Calculated properties

Crystal & Case & Method & Remark & Result \\
\hline
isolated Ru adatom at the A-type step (square microfacet) of Ru(0001), with every third edge site occupied by Cu & - & RPBE & the same calculation in r2SCAN+rVV10 missed its lab check on metal adatoms; the added element's arrangement is assumed & adatom adsorption energy at the lower step edge, referenced to the isolated atom (negative if bound) -5.704 eV \\
gas-phase dissociative ionization e⁻ + BMe2(NMe3) → BMe2 + NMe3⁺ + 2 e⁻ & - & CCSD(T)//ωB97X-D3(BJ) & not checked against measurements & minimum energy thermochemically required for the reaction at 0 K 8.95 eV \\
LaLuO3 with the perovskite structure & (001) film at +2% biaxial strain, space group P21/m & DD-PBE0 on r²SCAN+rVV10 geometries & not checked against measurements; 4f levels left out & calculated VBM–CBM gap 6.93 eV \\
CH3CHCH3* → CH3CCH3* + H* on the Si-terminated NiSi2(111) surface & - & harmonic transition-state theory on RPBE//rev-vdW-DF2 & - & log10 k_fwd (s⁻¹) at 200 °C -6.5; log10 k_fwd (s⁻¹) at 300 °C -3.1; log10 k_fwd (s⁻¹) at 400 °C -0.7; base-10 logarithm of the per-site reverse rate constant in s⁻¹ at 300 °C and unit coverages 7.2 \\
gaseous ScBr3⁻ & doublet, anion of: scandium tribromide & ωB97X-D3(BJ) & - & Sc(center)–Br(ligand) distance 2.543 Å; Br-Sc-Br bond angle 120 deg \\
gas-phase dissociation ZrCl3(Me-amd)⁺ → ZrCl2(Me-amd) + Cl⁺ & Me-amd: N,N'-dimethylacetamidinato & ωB97M-V//ωB97X-D3(BJ) & not checked against measurements & D(0 K) 9.49 eV \\
rutile TiO2 with 4 Ti replaced by Y and 2 oxygen vacancies in a supercell of 8 formula units & lowest arrangement found, stress-free, space group P1, the ideal rutile cell's axes a ≤ b, single domain at 0 K and fixed strain & PBEsol & the same calculation in r2SCAN+rVV10 missed its lab check; the rutile cell is probably only metastable; undoped rutile TiO2 comes out much too soft & c-axis relative permittivity between −1 and +1 MV/cm 19.8; change in c-axis polarization from 0 to 1 MV/cm 1.67 μC/cm2; energy-storage density W at E = 1 MV/cm (E ∥ c) 0.83 J/cm³ \\
the gas-phase dissociative ionization e⁻ + Al(NEt2) → Al⁺ + NEt2 + 2 e⁻ & - & PBE0-D3(BJ)//ωB97X-D3(BJ) & not checked against measurements & minimum energy thermochemically required for the reaction at 0 K 9.64 eV \\
amorphous In-Ga-Zn oxide (In:Ga:Zn = 10:1:1) & In atom (neighbours O at 2.13, 2.16, 2.23, 2.23 and 2.51 Å; H at 1.85 Å; nearest metal In at 3.27 Å; 1.85 Å from the defect) at an O vacancy holding one H (charge -1; as H on metal; the missing O was bonded to 3 In; nearest metals In at 2.1 Å, In at 2.1 Å, In at 3.1 Å, In at 3.6 Å and Ga at 3.7 Å) & r²SCAN & such values missed their lab check, which had only other elements; a learned potential made the glass; it may ionize in a larger cell; metals trap two of the electrons, and in HSE06 such forms are almost never as stable as charge +1; includes a lasting rearrangement of the glass & C_Q(¹¹⁵In) -276 MHz; EFG tensor asymmetry 0.79 \\
gas-phase dissociation Hmmp → CH3OCH2C(CH3)OH + CH3 & parent molecule: 1-methoxy-2-methyl-2-propanol & ωB97M-V//ωB97X-D3(BJ) & not checked against measurements & bond dissociation energy at 0 K 3.62 eV \\
beta-silicon nitride & Mg-H pair (Mg_Si–H_i), charge 0, Cs symmetry, local vibrational mode: the 3rd highest of 3 found about its light atoms, mostly of atoms other than the defect's H, in a phonon gap & r²SCAN & may lie within the host's longitudinal optical band & squared amplitude of the normalised mass-weighted eigenvector on one N atom at a distance of 1.03 Å from the defect H 0.43; mode kinetic energy fraction on the larger contributor of 2 nearby Si atoms 0.15; normalised kinetic energy distribution (KED) weight of the Si atom contributing less to the mode out of 2 nearby 0.13; fraction of the mode's kinetic energy on a nearby N atom 0.03 \\
N occupying the oxygen site in amorphous 1:4:1 In-Ga-Zn oxide & at an O site originally bonded to Ga at 1.82 Å, Ga at 1.83 Å, Zn at 2.02 Å, Fermi level at the conduction band minimum, against ½N2 and ½O2 & HISS & a learned potential made the glass; not checked against measurements, and a related check on crystals missed; one site in one model; includes a lasting rearrangement of the glass & formation energy at charge +1 6.22 eV \\